{"formula": "SrMg₂PtGe", "sg": "No. 107", "case": "(100) surface, 4.4 Å film", "xc": "PBEsol", "remark": "doubtful", "density of states within about 0.2 eV of the Fermi level [states/eV per atom]": 0.507}